First-principles data

Calculations on one fluorine atom introduced into the amorphous W4N structure (mean over cells, without zero-point energy) with r2SCAN (remark: not checked against measurements; an unconverged hop may be higher; a cell of the glass isn't fully settled; the settled glass's own saddles weren't calculated, which makes the barrier unsure; for H in metallic glasses such barriers are mostly above the measured ones; a learned potential made the glass) yield an Ea for permeation from F2(g) per atom of 0.09 eV.

Calculations on a S_{O}-Zr_{Hf} pair in monoclinic hafnia (space group P21/c, monoclinic) (charge +1, spin 1/2, on the O site with 3 Hf at a mean 2.08 Å, about C1 symmetry, nucleus: O with 3 Hf at 2.06 to 2.23 Å and 1 S at 2.35 Å, 2.35 Å from the atom with the most spin) with HSE06 (remark: this charge is never the stable one) yield a ¹⁷O principal hyperfine coupling constant (smallest in magnitude) of -7.06 MHz, a ¹⁷O A-tensor eigenvalue of intermediate magnitude of -7.82 MHz, a ¹⁷O principal hyperfine coupling constant (largest in magnitude) of -145 MHz and a core-polarization contribution to the ¹⁷O isotropic hyperfine coupling constant of 39.3 MHz.

Calculations on a freestanding (100)-oriented Hf0.5Zr0.5O2 thin film 6 cation layers thick, cut from the ferroelectric orthorhombic Pca2_1 phase (polar axis c, Hf and Zr in alternate planes, 1×2 cell, bare, doped with 1 Ba for Hf and 1 O vacancy per 51 Å² cell, dopants in the outermost cation layer at the face with the lower vacuum level before doping) with r2SCAN on r2SCAN+rVV10 geometries (remark: the same calculation in r2SCAN+rVV10 missed its lab check) yield a Ba segregation energy, middle-of-film reference, negative if energetically favored of -2.742 eV per Ba.

With r2SCAN+rVV10, we obtain for polar orthorhombic (Pca21) HfO2 with Sr on 6.25% of the cation sites and compensating vacancies on 3.12% of the O sites ((111) film at 0% biaxial strain, one quasi-random Hf30Sr2O62 cell, uniform polarization reversal with the polar and spacer layers swapping roles) an average volume per cation in the transition-state structure of 33.74 Å³ and a theoretical band-gap energy (at the transition state) of 4.5 eV.

With r2SCAN+rVV10, we obtain for the ligand transfer F* + SiBr4 → Br* + SiFBr3, which hands Br to a top Hf atom (originally bonded to 6 F) on amorphous HfF4 (1.39 nm² cell) (remark: one site of one small amorphous model) a Br-Hf separation at the saddle point (bond formed in the reaction) of 2.63 angstrom, a Si-F separation at the saddle point (bond formed in the reaction) of 1.81 angstrom, a Si-Br separation at the saddle point (bond broken in the reaction) of 2.64 angstrom, a F-Hf separation at the saddle point (bond broken in the reaction) of 2.11 angstrom and a minimum possible magnitude of the TS imaginary frequency of 57 cm-1.

With PBEsol on HSE06 geometries, we obtain for a manganese substitutional in cubic diamond (carbon) (charge +1, spin 1, about C3v symmetry, nucleus: C with 4 C at 1.51 to 1.55 Å, 2.56 Å from the atom with the most spin, mean of 12 alike) a ¹³C Fermi contact term a of 11.3 MHz, a b(¹³C) (where A∥ = a + 2b) of 1.80 MHz and an integrated spin magnetization in the atom's Voronoi volume of 0.016 electrons.

With r2SCAN with a full core hole, we obtain for an O atom (neighbours Ga at 1.83 Å (which has 4 O), In at 2.06 Å (5 O), In at 2.15 Å (5 O)) in amorphous InGaO_x (In/Ga = 1/2) (defect-free, quenched sample 5, 1 eV broadening, energy scale calibrated to ZnO's measured peak) (remark: such values missed their lab check; a learned potential made the glass) an E_onset (O K-edge, σ = 0.25 Mb) of 532.03 eV, a centroid energy of the O K-edge absorption spectrum between 528 and 548 eV of 538.60 eV, a 1st peak energy in O K-XANES (of 4 peaks) of 533.4 eV, an O K-edge XAS peak position (peak 2 of 4) of 536.6 eV, an O K-edge absorption peak energy (3rd of 4 peaks) of 539.9 eV and an O K-edge XAS peak position (4th of 4 peaks) of 544.5 eV.

Calculations on O at an interstitial site near the interface between (001)-oriented bixbyite In2O3 and an amorphous Al2O3 overlayer (0.0 Å into the amorphous Al2O3 from interface 2, bonded to 2 Al + 1 O at charge +2, bonded to 4 In at charge -2, Fermi level at the VBM of bixbyite In2O3, against O2 molecules) with HSE06 (remark: one site in one model; not checked against measurements) yield an E^f (q = +1) of 0.24 eV and an E^f (q = 0) of 1.30 eV.

Calculations on the aqueous cleavage of the Si-Si bond of SiH(OH)-Si on an edge of a ten-atom cage cut from silicon and capped with H, as on a (100) face (a cluster model of silicon) by HF with H3O⁺ (3 further explicit waters, etchant at 1 mol/L, its parts already together, an alternative to the lowest path found, associative path) with r2SCAN-D4/SMD//B3LYP-D4 (remark: this method missed its lab check) yield a Gibbs energy of activation at 25 °C taken as the largest increase from the reactants or any preceding minimum of 106.7 kJ mol⁻¹.

Calculations on an O atom (bonded to 3 Ga; 2.36 Å from the defect) at an O vacancy (charge +2; the missing O was bonded to 3 Ga; nearest metals Ga at 1.7 Å, Ga at 2.3 Å, Ga at 2.3 Å, Ga at 3.4 Å and Ga at 3.6 Å) in amorphous InGaZnO_x (In/Ga/Zn molar ratio 1/4/1) with r2SCAN (remark: such values missed their lab check; a learned potential made the glass) yield a ¹⁷O C_Q of 5.33 MHz and an EFG tensor asymmetry of 0.22.

With PBEsol, we obtain for Ru substituting for Si at the Σ5 (310)[001] symmetric tilt grain boundary in fluorite NiSi2 (one solute atom per 0.92 nm²) (remark: not checked against measurements) a segregation energy at the most stable site, relative to a substitutional site in bulk NiSi2 (negative = favorable segregation) of -0.29 eV.

With r2SCAN, we obtain for Hf on Al's site next to a vacancy of N in wurtzite AlN (space group P63mc) (in its lowest form at each charge) (remark: not checked against measurements) a donor level (1+/0) above Ev of 2.76 eV, a pressure coefficient of the energy separation from the VBM up to the (+1/0) level of 2 meV/GPa and a pressure derivative of the (+1/0) level depth below the conduction-band minimum of 40 meV/GPa.

With r2SCAN with half a core hole, we obtain for an O atom (neighbours In at 2.06 Å (which has 4 O), In at 2.13 Å (6 O), In at 2.13 Å (6 O), In at 2.46 Å (6 O)) in amorphous InZnO_x (In/Zn = 5/1) (defect-free, quenched sample 5, 1 eV broadening, energy scale calibrated to ZnO's measured peak) (remark: not checked against measurements; a learned potential made the glass) an absolute height of the 1st of 2 peaks in the oxygen K-edge absorption spectrum of 0.98 Mb and an O K-edge XAS intensity at the top of peak 2 of 2 (as a cross section) of 1.05 Mb.

With r2SCAN, we obtain for a Ga atom (bonded to 4 O; 3.38 Å from the defect) at interstitial H (charge -1; as H on metal; nearest metals Ga at 1.6 Å, Zn at 2.1 Å, Ga at 2.9 Å, Zn at 3.0 Å and Zn at 3.3 Å) in amorphous GaZnO_x (Ga/Zn = 1/1) (remark: such values missed their lab check; a learned potential made the glass; usually not the lowest form at this charge) a ⁷¹Ga quadrupolar coupling constant C_Q of 21.3 MHz and an EFG tensor asymmetry of 0.73.

With HSE06, we obtain for near-interfacial V_O defect with one H atom added, a-La2O3 on a-SiO2 (0.5 Å into the amorphous La2O3 from interface 1) (remark: one site in one model) a total spin magnetisation in charge state -1 of 0.00 Bohr magnetons, a distance from the H atom to its nearest bonded neighbor, La, in the -1 charge state of 2.340 angstrom and an IAO atomic charge of H for the defect in charge state -1 of -0.26 e.

With r2SCAN+rVV10, we obtain for the band of the symmetric C-H stretch of CH3 bonded to N (6 modes per cell) at the reacting site after the step Hf(NMe2)4 → Hf(NMe2)3* + NMe2* on Ru(0001), with a quarter layer of O in hcp hollows (2×2) (1.0 nm² cell) (remark: such values missed their lab check in r2SCAN+rVV10; the product may have lower forms) a minimum harmonic wavenumber among the band's modes of 2917 cm-1 and a harmonic wavenumber of the highest mode in the band of 2973 cm-1.

With LAK on r2SCAN geometries, we obtain for a Zn atom (bonded to 4 O; 4.00 Å from the defect) at an O vacancy holding one H (charge -1; as H on metal; the missing O was bonded to 2 In and 1 Ga; nearest metals Zn at 1.6 Å, Ga at 1.7 Å, In at 2.3 Å, In at 2.5 Å and In at 3.7 Å) in amorphous InGaZnO_x (In/Ga/Zn molar ratio 1/2/1) (remark: such values missed their lab check; a learned potential made the glass; metals trap two of the electrons, and in HSE06 such forms are almost never as stable as charge +1) a ⁶⁷Zn NQCC (C_Q) of 11.8 MHz.

With HISS, we obtain for an Ag_{Zn}-V_{Zn} pair in wurtzite zinc oxide (net spin 0 μB at charge -1 and 1 μB at charge -2) a ΔQ (-1/-2) of 2.15 amu^½ Å and a largest atom displacement on changing charge state, -1/-2 of 0.26 angstrom.

With r2SCAN molecular dynamics, we obtain for one impact of a neutral 50 eV Ar atom on H-saturated Si(111) (one H per top Si) after 7.8 nm⁻² of exchange, F replacing H (incident along the normal, on a line that passes 1.72 Å from F 1.6 Å above the top and 1.72 Å from Si at the top, slab at 0 K, depths below the host's highest atom, negative above it) (remark: one trajectory, not a mean) a distance of the incident particle from the nearest target atom 0.8 fs into the simulation of 3.22 angstrom, a distance of the incident particle from the nearest target atom 5 fs into the simulation of 2.69 angstrom, a distance of the incident particle from the nearest target atom 9.2 fs into the simulation of 2.24 angstrom, a distance of the incident particle from the nearest target atom 13.4 fs into the simulation of 1.94 angstrom, a distance of the incident particle from the nearest target atom 17.7 fs into the simulation of 1.90 angstrom and a distance of the incident particle from the nearest target atom 22.1 fs into the simulation of 1.95 angstrom.

Calculations on a C atom (in CO; bonded to O, and to 3 Cu of the surface) of the adsorbed product of the step CoCp(CO)2 → Co(C5H5)(CO)* + CO* on clean Cu(111) (coverage 1.14 per nm²) with RPBE ΔSCF on r2SCAN+rVV10 geometries (remark: its lab check passed, but had no case like this; not fully relaxed in its magnetic state; the product may have lower forms) yield a C 1s binding energy (referenced to the Fermi level, calibrated to one measured line) of 285.56 eV.

Calculations on a F_{O}-Si_{Zr} pair in monoclinic zirconium dioxide (charge 0, spin 1/2, on the O site with 4 Zr at a mean 2.21 Å, about C1 symmetry) with HSE06 (remark: this charge is never the stable one) yield a spin population summed over all F atoms of 0.05 electrons, a spin population summed over all O atoms of 0.30 electrons, a spin population summed over all Si atoms of 0.61 electrons and a spin population summed over all Zr atoms of 0.04 electrons.

With r2SCAN, we obtain for Si,Ti co-doped antipolar orthorhombic Pbca ZrO2 with 6.25% Si and 6.25% Ti on the cation sites (stress-free, one quasi-random Zr28Si2Ti2O64 cell) (remark: not checked against measurements; the monoclinic phase is strongly distorted) a ΔE relative to the monoclinic phase of 85.9 meV per formula unit.

Calculations on monoclinic (P21/c) HfO2 with Sc on 12.5% of the cation sites and W on 6.25% of the cation sites (stress-free, one quasi-random Hf26Sc4W2O64 cell) with HSE06 on r2SCAN+rVV10 geometries (remark: not checked against measurements) yield a relative energy with respect to the ferroelectric Pca2_1 phase of -74.6 meV per formula unit.

With rev-vdW-DF2 on r2SCAN+rVV10 geometries, we obtain for one NO molecule in bond-switch-generated a-SiO2 of normal density (at one cell's bottleneck, in a ring of 7 Si and 7 O atoms, centred 2.37 Å from the nearest atom of the undisturbed glass, closest contact N to O 2.50 Å) (remark: not checked against measurements; the glass is a bond-switching model; the search can miss sites where the gas takes an electron or reacts; one of the path's saddles is unconfirmed, so the barrier may be too low) a permeation barrier (highest point on the lowest-barrier path through the glass, relative to the free gas) of 0.42 eV and an Ea for diffusion (highest transition state on the easiest route through the glass vs. the most stable site) of 0.72 eV.

Calculations on Si–C scission (cluster: Si(OH)3-CH3, model for: low-k OSG, etchant: aq. OH⁻) (4 further explicit waters, etchant at 1 mol/L, associative path) with LC-ωPBE-D3(BJ)/SMD//B3LYP-D4 (remark: this method missed its lab check) yield a free energy of the pre-reaction complex with respect to the isolated reactants at 25 °C of -5.3 kJ mol⁻¹, an activation free energy from the separated reactants to the first transition state (Si–O bond formation) at 25 °C of 57.4 kJ mol⁻¹, a ΔGIM relative to the sum of the isolated reactants (adduct intermediate, T = 25 °C) of 40.5 kJ mol⁻¹, a ΔG of TS2 vs. separated reactants (Si–C cleavage + H transfer, 25 °C) of 141.8 kJ mol⁻¹ and a relative free energy of the product complex (PC) at 25 °C, with the sum of the isolated reactants set to zero of -94.3 kJ mol⁻¹.

With r2SCAN ΔSCF, we obtain for an O atom (neighbours Ga at 1.79 Å (which has 4 O), Ga at 1.87 Å (5 O), Ga at 1.99 Å (6 O)) in am-Ga2O3 (defect-free, quenched sample 6) (remark: not checked against measurements; a learned potential made the glass) an O 1s core-level binding energy shift relative to the O average in the defect-free film of -0.08 eV.

With r2SCAN, we obtain for an O vacancy near the interface of SiO2 on Si(110) (2.6 Å into the amorphous SiO2 from interface 2, at a site bonded to 2 Si, Fermi level at the VBM of Si, against O2 molecules) (remark: one site in one model; the carrier is trapped on other atoms nearby; its rebonding leaves an atom further out short of a bond; not checked against measurements) an E^f (q = +1) of 6.40 eV.

Calculations on an H atom (neighbours In at 1.80 Å (which has 5 O), In at 1.92 Å (5 O); nearest O at 2.56 and 2.63 Å) at interstitial H (charge -1; as H on metal; nearest metals In at 1.8 Å, In at 1.9 Å, Zn at 2.9 Å, In at 3.0 Å and In at 3.2 Å) in amorphous In-Zn oxide (In:Zn = 2:1) with HSE06 on r2SCAN geometries (remark: such values missed their lab check, which had only other elements; a learned potential made the glass; usually not the lowest form at this charge) yield a NQCC C_Q for ²H of 0.073 MHz and an EFG tensor asymmetry of 0.12.

With LAK on r2SCAN geometries, we obtain for an O atom (bonded to 1 Ga and 2 Zn at 1.83 to 1.96 Å) (the higher in coupling of 2 such) in amorphous Ga-Zn oxide (Ga:Zn = 1:2) (defect-free, quenched sample 7) (remark: such values missed their lab check; a learned potential made the glass) a ¹⁷O C_Q of 4.40 MHz.

With PW6B95-D3(BJ)//ωB97X-D3(BJ), we obtain for the gas-phase ligand exchange In(CH3)3 + TiCl4 → In(CH3)2Cl + Ti(CH3)Cl3 (remark: not checked against measurements) a molar reaction enthalpy ΔrH at T = 298 K of -9.2 kJ mol⁻¹.

Calculations on Sb on Cd's site in zinc-blende CdTe (space group F-43m) (charge +1, atom: Cd with 4 Te at 2.82 to 2.89 Å, 4.7 Å from the defect) with r2SCAN ΔSCF (remark: such values missed their lab check, which had only other elements) yield a Cd 3d binding energy shift with respect to the pristine bulk of 0.29 eV, a Cd 3d initial-state CLS vs. defect-free bulk of 0.31 eV and a final-state contribution to the Cd 3d core-level shift relative to the perfect crystal of -0.02 eV.

With r2SCAN+rVV10//rev-vdW-DF2, we obtain for the reaction SiCH3* → CH3* + Si* on Si-terminated HfSi(210) (axes b < c < a) (remark: not checked against measurements) a reaction energy for separately adsorbed reactants and products of 0.19 eV.